compound; symmetry; theory; remark; result
FeCu₇ intermetallic; Fm-3m, no. 225; HSE06 hybrid DFT; not the ground state; bulk elastic modulus 106 GPa
Ca₂Au₂Ga₃Al intermetallic; Cm, no. 8; SCAN; doubtful: it includes the strain energy of another functional's geometry; formation energy per atom -0.75 eV atom⁻¹